monoclinic MnFeCo3Ni2Pd (#12); HSE06 hybrid DFT; D(E) averaged from about 0.4 eV below to about 0.4 eV above EF 0.232 states/eV per atom; spin polarisation of the electronic states near the Fermi level -16.48 %; maximum local spin moment 3.983 μ_B
orthorhombic PuRuB4 (#65), +3% strain along the [010] axis, no transverse cell relaxation; HSE06 hybrid DFT (remark: not the ground state); D(E) averaged from about 0.4 eV below to about 0.4 eV above EF 0.119 states/eV per atom; spin polarisation of the electronic states near the Fermi level 20.68 %; maximum local spin moment 4.461 μ_B
tetragonal Hf4FeZn3 (#123), spins antiparallel between neighbouring (100) planes; r2SCAN meta-GGA; D(E) averaged from about 0.4 eV below to about 0.4 eV above EF 0.539 states/eV per atom; maximum local spin moment 1.366 μ_B; ΔE relative to the FM-initialized calculation 135.3 meV per Fe atom
trigonal VWS3Se (#156); PBEsol+SOC; D(E) averaged from about 0.4 eV below to about 0.4 eV above EF 0.303 states/eV per atom; maximum local spin moment 0.807 μ_B; magnitude of the largest atomic orbital magnetic moment 0.003 μ_B
monoclinic Ti8C2N3 (#12), 3 GPa; DFT-LDA; D(E) averaged from about 0.4 eV below to about 0.4 eV above EF 0.517 states/eV per atom
tetragonal MnCu14Sn (#123); GGA-PBEsol; D(E) averaged from about 0.4 eV below to about 0.4 eV above EF 0.374 states/eV per atom; spin polarisation of the electronic states near the Fermi level -17.80 %; maximum local spin moment 3.731 μ_B
Ta2MoWSi2C6 (Cm), +2.4% biaxial strain in the (001) plane; vdW-DF3-opt2; D(E) averaged from about 0.4 eV below to about 0.4 eV above EF 0.436 states/eV per atom
trigonal HfNbTe4 (#164); DFT-LDA; D(E) averaged from about 0.4 eV below to about 0.4 eV above EF 0.488 states/eV per atom
monoclinic LaY5Bi6 (#12), under uniaxial strain of -2.4% in the [100] direction; r2SCAN meta-GGA; D(E) averaged from about 0.4 eV below to about 0.4 eV above EF 0.126 states/eV per atom; E(ε) − E(0) 4.333 meV/atom; uniaxial stress (tension positive) -1.738 GPa
Pt2CoPdNi4Si4 (Amm2); HSEsol; D(E) averaged from about 0.4 eV below to about 0.4 eV above EF 0.211 states/eV per atom
TaFe3 (Fm-3m); GGA-PBEsol; D(E) averaged from about 0.4 eV below to about 0.4 eV above EF 0.629 states/eV per atom; spin polarisation of the electronic states near the Fermi level -3.78 %; G_VRH 94.30 GPa; Young's modulus E in the Hill approximation 250.1 GPa; highest Γ-point phonon frequency of the simulation cell 278.2 1/cm; maximum local spin moment 2.592 μ_B
orthorhombic La2BiTe (#70); GGA-PBEsol; D(E) averaged from about 0.4 eV below to about 0.4 eV above EF 0.527 states/eV per atom